SiH2I2 adsorbed on bare monoclinic ZrO2(-111), coverage 0.75 per nm², intact
functional: r2SCAN+rVV10
remark: partly dissociated, with a bond stretched by over 18%; at best metastable, as a reacted form is lower in r2SCAN+rVV10
shortest I(adsorbate)-Zr(surface) bond length: 3.01 angstrom
shortest Si(adsorbate)-O(surface) bond length: 1.66 angstrom
largest change in I-Si bond length on adsorption: 0.649 angstrom
largest change in Si-H bond length on adsorption: -0.009 angstrom